the aqueous equilibrium [Ir(H2O)6]³⁺ + C2H8N2 ⇌ [Ir(C2H8N2)(H2O)4]³⁺ + 2 H2O, ligand, in any protonation state: ethylenediamine by ωB97M-V/SMD//B3LYP-D4 with 12 explicit outer waters (remark: this method missed its lab check; the method's mean absolute error on like measurements is 2.5 log units; a structure keeps a stray imaginary mode) → log10 of the binding constant at 25 °C 27.5, standard Gibbs energy of reaction at 25 °C -157.0 kJ/mol